Simulation summary

rVV10 run on Pt5Se6Te4 [P3m1, #156], under uniaxial strain of +2.25% in the [11-20] direction, other dimensions fixed (remark: without LO-TO splitting) finished: top zone-centre optical mode = 188 cm⁻¹